| Formula | Space group | Case | Method | Result |
|---|---|---|---|---|
| Cr2AlC (chromium aluminum carbide) | R-3m, no. 166 | (11-20)-oriented surface, 7.0 Å film | DFT-r2SCAN | mean distance to the nearest neighbour 2.116 Å; distance between the film's outermost nuclei 5.763 Å; shortest distance between two atoms 1.925 Å |
| SnSiGe2 | P1, no. 1 | arsenic substitutional on germanium (As_Ge) (site 8 of 8), 1 in 16 | DFT-HSE06 | calculated widest gap near the Fermi level 0.320 eV; calculated gap between filled and empty levels 0.000 eV |